DFT results

[r²SCAN] non-crystalline In-Zn oxide of metal composition In:Zn = 1:3, O atom (bonded to 4 Zn; 3.16 Å from the defect) at an O vacancy holding one H (charge -1; as H on metal; the missing O was bonded to 1 In and 3 Zn; nearest metals In at 1.4 Å, Zn at 1.8 Å, Zn at 2.1 Å, Zn at 2.7 Å and Zn at 3.3 Å) (remark: such values missed their lab check; a learned potential made the glass; it may ionize in a larger cell; metals trap two of the electrons, and in HSE06 such forms are almost never as stable as charge +1): C_Q(¹⁷O) = 1.81 MHz, EFG asymmetry parameter η = 0.69